DFT results

BaSrVF6 (P-31c) | r²SCAN+U | net magnetization 0.33 μB per atom
Sc4CuIn3 (P4/mmm) | r2SCAN | net magnetization 0.00 μB per atom
Hf2SnF11 (Ibam) | r2SCAN | net magnetization 0.00 μB per atom
Cu2FeCl6 (P-1) | r²SCAN+U+rVV10 | net magnetization 0.00 μB per atom